First-principles data

Li2 Mn1 O8 V3 (R3m), relaxed from R3 at 2 GPa by PBE -> D_calc 4.111 g/cc, mean nearest-neighbour (NN) spacing 1.937 angstrom, shortest V–X distance (X any atom) 1.889 angstrom
cubic perovskite SrNbO3 (Pm-3m), uniaxial strain ε = -1% along [001] by PBEsol -> D_calc 5.904 g/cc, mean nearest-neighbour (NN) spacing 2.164 angstrom, shortest Nb–neighbor distance in the first coordination shell 1.986 angstrom, distance from niobium to the furthest atom in its first coordination sphere 2.011 angstrom, ⟨ε_⊥⟩ 0.233 %
CoAuSi2As2 (R3m) by PBEsol -> D_calc 7.732 g/cc, mean nearest-neighbour (NN) spacing 2.423 angstrom, lattice parameter a 3.982 angstrom, unit-cell edge length c 21.68 angstrom, average distance from the Au site to its 8 nearest neighbors 2.670 angstrom
Ni1 Ru1 (R-3m) by PBEsol -> D_calc 11.03 g/cc, mean nearest-neighbour (NN) spacing 2.557 angstrom, lattice parameter a 2.587 angstrom, unit-cell edge length c 12.45 angstrom, average distance from the Ru site to its 12 nearest neighbors 2.572 angstrom
Ni1 Si4 Ta1 (F222) by PBE -> D_calc 6.992 g/cc, mean nearest-neighbour (NN) spacing 2.592 angstrom, lattice parameter a 4.597 angstrom, lattice parameter b 8.088 angstrom, unit-cell edge length c 8.994 angstrom, average distance from the Ta site to its 10 nearest neighbors 2.658 angstrom
N4 Sn3 (I-43d) by PBEsol -> D_calc 6.684 g/cc, mean nearest-neighbour (NN) spacing 2.058 angstrom, lattice parameter a 7.426 angstrom, average distance from the Sn site to its 4 nearest neighbors 2.058 angstrom; vs measured: N4 Sn3 (γ, spinel, Fd-3m): density = 7.42 g/cm³
Hf2 O8 Sn1 Zr1 (P-42m) by PBE -> D_calc 8.501 g/cc, mean nearest-neighbour (NN) spacing 2.074 angstrom, lattice parameter a 5.135 angstrom, unit-cell edge length c 5.148 angstrom, average distance from the Sn site to its 4 nearest neighbors 1.994 angstrom
Cu2 Mg1 O3 (Cmc2_1) by PBEsol -> D_calc 4.818 g/cc, mean nearest-neighbour (NN) spacing 1.938 angstrom, lattice parameter a 9.467 angstrom, lattice parameter b 5.509 angstrom, unit-cell edge length c 5.271 angstrom, average distance from the Cu site to its 4 nearest neighbors 1.942 angstrom
Cu1 Ge2 O6 Zn3 (P4mm) by rev-vdW-DF2 -> D_calc 5.008 g/cc, mean nearest-neighbour (NN) spacing 2.033 angstrom, lattice parameter a 3.866 angstrom, unit-cell edge length c 11.11 angstrom, average distance from the Zn site to its 4 nearest neighbors 2.001 angstrom
C1 O8 Si3 (C2) by PBEsol -> D_calc 2.640 g/cc, mean nearest-neighbour (NN) spacing 1.524 angstrom, lattice parameter a 6.578 angstrom, lattice parameter b 6.567 angstrom, unit-cell edge length c 6.529 angstrom, conventional unit-cell parameter β 90.35 °
Mn (Fm-3m), under an applied pressure of 6 GPa by PBEsol -> D_calc 8.980 g/cc, mean nearest-neighbour (NN) spacing 2.431 angstrom, shortest Mn–X distance (X any atom) 2.431 angstrom; vs measured: Mn (α, A12, I-43m) at ambient pressure: density = 7.43 g/cm³ (293 K)
S5 Ta2 (Cmmm) by PBE -> D_calc 5.010 g/cc, mean nearest-neighbour (NN) spacing 2.393 angstrom, lattice parameter a 4.907 angstrom, lattice parameter b 14.81 angstrom, unit-cell edge length c 4.763 angstrom, mean distance between the S site and its first-shell neighbors 2.429 angstrom
Al2 Co1 Rh1 (P4/mmm) by PBEsol -> D_calc 7.266 g/cc, mean nearest-neighbour (NN) spacing 2.499 angstrom, lattice parameter a 2.918 angstrom, unit-cell edge length c 5.793 angstrom, average distance from the Rh site to its 8 nearest neighbors 2.566 angstrom
Al2 P4 Sc1 Y1 (R-3m) by PBEsol -> D_calc 3.605 g/cc, mean nearest-neighbour (NN) spacing 2.575 angstrom, lattice parameter a 3.693 angstrom, unit-cell edge length c 72.94 angstrom, average distance from the P site to its 6 nearest neighbors 2.621 angstrom
Na4Cl3Br (Pmmm) by LDA -> D_calc 2.845 g/cc, mean nearest-neighbour (NN) spacing 2.827 angstrom, lattice parameter a 3.447 angstrom, lattice parameter b 5.162 angstrom, unit-cell edge length c 9.125 angstrom, mean distance between the Na site and its first-shell neighbors 3.108 angstrom
Ag1 Sb1 (P6_3/mmc) by PBEsol -> D_calc 8.315 g/cc, mean nearest-neighbour (NN) spacing 2.820 angstrom, lattice parameter a 4.380 angstrom, unit-cell edge length c 5.519 angstrom, average distance from the Ag site to its 8 nearest neighbors 2.851 angstrom